DFT results

Within PBE+D3(BJ), a sheet of BiVSe4 (P2/m) (1 layer) (remark: doubtful: the cell's symmetry or starting geometry may have kept it from a lower structure) is found to have a mean distance to the nearest neighbour of 2.556 Å.

Within DFT (PBE), a (110) thin film of K (≈11 Å thick, K → Cs substitution at the outermost K sites) is found to have a mean distance to the nearest neighbour of 4.539 Å, a height between the outermost atoms of 8.531 Å and a distance from a replaced site to the nearest atom of the rest of the film of 5.006 Å.

Within DFT (PBEsol), the (10-10) surface of Co2Cu (P-3m1) (8.5 Å film) is found to have a mean distance to the nearest neighbour of 2.386 Å, a distance between the film's outermost nuclei of 7.512 Å and a shortest distance between two atoms of 2.329 Å.

The (110) facet of As1 Nb1 (No. 109) (3.6 Å thick film) was studied in DFT (PBEsol), where its mean distance to the nearest neighbour equals 2.541 Å, its distance between the film's outermost nuclei equals 3.008 Å and its shortest distance between two atoms equals 2.524 Å.

Within DFT (PBE), the (110) facet of α-LaC2 (11.2 Å thick film) is found to have a mean distance to the nearest neighbour of 1.745 Å, a distance between the film's outermost nuclei of 8.463 Å and a shortest distance between two atoms of 1.291 Å.

Within DFT (PBEsol), the (100) facet of Ge2 Pd1 Pt1 (No. 31) (3.6 Å thick film) is found to have a mean distance to the nearest neighbour of 2.516 Å, a distance between the film's outermost nuclei of 2.775 Å and a shortest distance between two atoms of 2.516 Å.

Within DFT (PBEsol), the (0001) facet of Fe2 S3 (No. 167) (6.9 Å thick film) (remark: doubtful) is found to have a mean distance to the nearest neighbour of 2.132 Å, a distance between the film's outermost nuclei of 6.046 Å and a shortest distance between two atoms of 2.056 Å.

The (110) facet of Bi1 Ca2 P1 Sr1 (No. 123) (9.2 Å thick film) was studied in DFT (PBE), where its mean distance to the nearest neighbour equals 2.928 Å, its distance between the film's outermost nuclei equals 6.233 Å and its shortest distance between two atoms equals 2.699 Å.

The (110) facet of Nb1 W1 (No. 67) (9.2 Å thick film) was studied in DFT (PBE), where its mean distance to the nearest neighbour equals 2.659 Å, its distance between the film's outermost nuclei equals 7.794 Å and its shortest distance between two atoms equals 2.539 Å.

Within DFT (PBEsol), the (110) surface of zinc-blende ZnS (F-43m) (3.8 Å film) is found to have a mean distance to the nearest neighbour of 2.238 Å, a distance between the film's outermost nuclei of 2.211 Å and a shortest distance between two atoms of 2.238 Å.

The (11-20) facet of C1 Ge1 Pb1 Sn1 (No. 160) (4.1 Å thick film) was studied in DFT (PBEsol), where its mean distance to the nearest neighbour equals 2.252 Å, its distance between the film's outermost nuclei equals 3.251 Å and its shortest distance between two atoms equals 2.097 Å.

The (110) surface of PdSn4 (Ccce) (8.6 Å film) was studied in DFT (PBE), where its mean distance to the nearest neighbour equals 2.738 Å, its distance between the film's outermost nuclei equals 7.437 Å and its shortest distance between two atoms equals 2.713 Å.